Calculated properties

Task: estimate the r2SCAN+rVV10 result for a 4H-SiC(10-10) slab (P6_3mc) (H-capped slab of thickness 10.7 Å) (remark: doubtful: it includes the strain energy of another functional's geometry).
Answer: γ (relative to bulk and molecular H2) 0.161 J m⁻²

Task: estimate the GGA-PBE result for a GeSi3(0 0 1) slab (C2/m) (H-capped slab of thickness 13.4 Å).
Answer: γ (relative to bulk and molecular H2) 0.495 J m⁻²

Task: estimate the PET-OMat-S (machine-learned potential) result for a SnGe(10-10) slab (P6_3mc) (H-capped slab of thickness 7.4 Å).
Answer: γ (relative to bulk and molecular H2) 0.302 J m⁻²

Task: estimate the r²SCAN result for a 4H-Ge(0001) slab (P6_3/mmc) (H-capped slab of thickness 6.7 Å).
Answer: γ (relative to bulk and molecular H2) 0.266 J m⁻²

Q: What does GGA-PBEsol give for a zinc blende SiGe(1 1 0) slab (H-capped slab of thickness 3.9 Å)?
A: The γ (relative to bulk and molecular H2) is 0.247 J m⁻².

Task: estimate the r²SCAN result for the (110) surface of diamond cubic Si (Fd-3m) (15.5 Å film, hydrogen-capped) (remark: doubtful: it includes the strain energy of another functional's geometry).
Answer: γ (relative to bulk and molecular H2) 0.149 J m⁻²

Q: What does vdW-DF give for the (10-10) facet of hexagonal diamond (C) (H-capped slab of thickness 13.1 Å) (remark: doubtful: it includes the strain energy of another functional's geometry)?
A: The γ (relative to bulk and molecular H2) is -0.438 J m⁻².

Task: estimate the GGA-PBE result for a Ge3Si(11-20) slab (P3m1) (H-capped slab of thickness 6.0 Å).
Answer: γ (relative to bulk and molecular H2) 0.282 J m⁻²